At the DFT (r2SCAN) level, an O atom (bonded to 1 In, 1 Ga and 2 Zn; 3.96 Å from the defect) at an O vacancy (charge 0; the missing O was bonded to 2 In, 1 Ga and 1 Zn; nearest metals Zn at 1.8 Å, Ga at 1.9 Å, In at 2.6 Å, In at 2.6 Å and Ga at 3.3 Å) in InGaZnO4 in a low-density amorphous state at 4.75 g/cm³ (remark: such values missed their lab check; a learned potential made the glass) shows a C_Q(¹⁷O) of -2.71 MHz and a quadrupolar asymmetry of 0.25.
At the transition-state theory on r2SCAN+rVV10 level, the reaction O-H* + RuO4 → O-RuO3(OH)* on dehydrated amorphous SiO2 with 1.4 free OH groups per nm² and strained, exposed Si atoms (1.45 nm² surface unit cell, gas-phase pressure of 10 Pa) (remark: this method missed its lab check on sticking probabilities; one patch of a glass that a learned potential made; the product can fall back, so it assumes a further step that takes 1 s; the slab has a lower form; with estimated vibrations) shows a base-10 logarithm of the per-site net rate in s⁻¹ at 150 °C, assuming no competing reactions of -18.6, a base-10 logarithm of the per-site net rate in s⁻¹ at 250 °C, assuming no competing reactions of -17.5, a base-10 logarithm of the per-site net rate in s⁻¹ at 350 °C, assuming no competing reactions of -16.8 and a base-10 logarithm of the per-site net rate in s⁻¹ at 450 °C, assuming no competing reactions of -16.2.
According to PBEsol (partly with r2SCAN force constants) + T-matrix and Boltzmann transport, Cr_Al in alpha-Al2O3 (charge q = 0, 2S = 3, n_def = 1×10²⁰ cm⁻³) (remark: the same calculation in r2SCAN missed its lab check; leaves out scattering by the defect's spin or reorientation) has an average inverse relaxation time for phonon-defect scattering at 2 THz of 0.14 ns⁻¹, an average inverse relaxation time for phonon-defect scattering at 3 THz of 0.75 ns⁻¹, an average inverse relaxation time for phonon-defect scattering at 4 THz of 2.6 ns⁻¹, an average inverse relaxation time for phonon-defect scattering at 6 THz of 22 ns⁻¹, an average inverse relaxation time for phonon-defect scattering at 8 THz of 39 ns⁻¹ and an average inverse relaxation time for phonon-defect scattering at 12 THz of 42 ns⁻¹.
At the HISS level, N_i in beta-Ga2O3 (space group C2/m) (overall spin moment 1 μB when the defect charge is +2, 2 μB when it is +1, metastable arrangement when it is +2) (remark: such values missed their lab check) shows an emission linewidth at 0 K for electron capture by the +2 charge state of 0.52 eV.
According to hybrid DFT (HSE06), C_O in m-HfO2 (+3 charge state, spin-1/2, at the O site with 3 Hf neighbors at an average distance of 2.08 Å, near-C1 symmetry) has a combined contribution of all carbon atoms to the net spin magnetisation of 0.55 electrons, a combined contribution of all hafnium atoms to the net spin magnetisation of 0.16 electrons and a combined contribution of all oxygen atoms to the net spin magnetisation of 0.29 electrons.
At the optB88-vdW//rev-vdW-DF2 level, CH2C(C)C(C)CHCHC/Ru(0001) (remark: the same calculation in rev-vdW-DF2 missed its lab check) shows a formation energy (reference species: CH4(g), H2(g)) of 7.70 eV.
At the LC-ωPBE-D3(BJ)/SMD//B3LYP-D4 level, Ge–Ge bond oxidation in Ge(GeH3)3-GeH3 (a germanium cluster model) by H2O2 in aqueous solution (3 additional explicit water molecules, 1 M etchant, single-step oxidation) (remark: this method missed its lab check) shows a G_rel of the reactant complex (RC) at 25 °C, with the infinitely separated reactants set to zero of 24.9 kJ/mol, a Gibbs energy of the transition state relative to the separated reactants (2 Ge-O bonds form, Ge-Ge breaks, O-O breaks and H transfer, 25 °C) of 210.9 kJ/mol and a G(product complex) − G(separated reactants) at 25 °C of -318.3 kJ/mol.
According to B2GP-PLYP-D3(BJ)//ωB97X-D3(BJ), the process SO(g) + e⁻ → S⁺(g) + O(g) + 2e⁻ (remark: not checked against measurements) has a thermodynamic threshold energy at 0 K of 15.54 eV.
At the ωB97M-V//ωB97X-D3(BJ) level, gaseous Mn(EtCp)2 (name: bis(ethylcyclopentadienyl)manganese) shows a proportion of Mn 3d character in the extra electron's orbital in the optimised anion structure of 78 %, a proportion of C 2p character in the extra electron's orbital in the optimised anion structure of 20 % and an RMS orbital radius of the additional electron in the relaxed negative ion of 1.4 Å.
According to LAK on r2SCAN geometries, an In atom (bonded to 5 O; 3.38 Å from the defect) at interstitial H (charge -1; as a hydroxyl; nearest metals Zn at 2.4 Å, Zn at 2.4 Å, Zn at 2.6 Å, Zn at 2.8 Å and Zn at 2.9 Å) in amorphous indium-zinc oxide (1:5 In:Zn) (remark: such values missed their lab check, which had only other elements; a learned potential made the glass; it may ionize in a larger cell; metals trap two of the electrons, and in HSE06 such forms are almost never as stable as charge +1; includes a lasting rearrangement of the glass; the sign means little, as η is near 1) has a nuclear quadrupole interaction constant C_Q(¹¹⁵In) of 246 MHz.
At the PBEsol on rescaled r2SCAN geometries level, brittle cleavage on a (10-10) plane containing an interstitial hydrogen layer in Si3N4 (space group P63/m) (isostructural with β-Si3N4, 2 hydrogen per primitive planar cell (9.06 per nm²), uncharged cell, split between atomic planes separated by 1.24 Å to expose silicon on each side) (remark: not checked against measurements; may be of another magnetic state) shows a rigid ΔW_sep per H atom (doped minus pure crystal) of -2.45 eV, a maximum traction under rigid separation (estimated at the r2SCAN peak-traction opening) of 26.9 GPa and a relative change in maximum cleavage stress with respect to the pristine crystal, estimated at the separation where the r²SCAN traction peaks of -50.1 %.
According to a collision-limit estimate on ωB97M(2)//PBE0-D3(BJ) with Lindemann falloff, the gas-phase reaction CH3N(CH3)CHCHN(CH3)CH3 → CH3N(CH3)CHCHNCH3 + CH3 (remark: not checked against measurements) has a lg(k_upper / s⁻¹) at 300 °C, 100 Pa of N2 of -2.9.
At the hybrid DFT (HSE06) level, interstitial Sc in diamond cubic Si (space group Fd-3m) (charge +1, spin 1, about C3v symmetry, nucleus: Sc with 10 Si at 2.50 to 2.82 Å, part of the defect and with the most spin) (remark: not checked against measurements; the ground state is unsure) shows a ⁴⁵Sc quadrupolar coupling constant CQ of -5.38 MHz and a η_EFG of 0.00.
At the transition-state theory with Eckart tunneling on ωB97M-V//ωB97X-D3(BJ) level, the gas-phase reaction CoCp(CO) + Si(OH)(OSiH3)3 → CoH(OSi(OSiH3)3)Cp(CO) (second reactant: a molecular model of a lone silanol; surface modeled: silica) (remark: not checked against measurements; needs a change of spin, so may be far slower) shows a log10 of the high-pressure-limit rate constant (cm³ molecule⁻¹ s⁻¹) for the singlet pathway at 100 °C of -29.6, a log10 of the high-pressure-limit rate constant (cm³ molecule⁻¹ s⁻¹) for the singlet pathway at 200 °C of -27.3, a log10 of the high-pressure-limit rate constant (cm³ molecule⁻¹ s⁻¹) for the singlet pathway at 300 °C of -25.7 and a log10 of the high-pressure-limit rate constant (cm³ molecule⁻¹ s⁻¹) for the singlet pathway at 400 °C of -24.5.
According to optB88-vdW//rev-vdW-DF2, the reaction IrCp(CO)2* + H* → Ir(CO)2* + CpH* on Ir(111) (remark: the same calculation in rev-vdW-DF2 missed its lab check; the saddle is only one stage's, and another may be higher; a lower path, on which other bonds change too, may exist; DFT didn't follow the whole path) has an activation barrier with respect to the separately adsorbed reactants of 1.19 eV.
According to harmonic transition-state theory on RPBE//rev-vdW-DF2, AlF3(ads) → AlF2(ads) + F(ads) on the Mo(110) surface has a log10 of the forward rate coefficient in s⁻¹ at 200 °C of 7.1, a log10 of the forward rate coefficient in s⁻¹ at 300 °C of 8.2, a log10 of the forward rate coefficient in s⁻¹ at 400 °C of 8.9, a log10 of the backward rate constant in site⁻¹ s⁻¹ at 300 °C and unit coverages of 11.7 and a base-10 logarithm of the reactive sticking coefficient at 300 °C of 0.0.